Simulation summary

Within PET-OMat, by classical dynamics, MnAl3 (No. 187) (temperature: 1000) is found to have a mean linear thermal expansion coefficient from 300 to 1000 K by molecular dynamics with a universal interatomic potential of 18.3 10⁻⁶/K.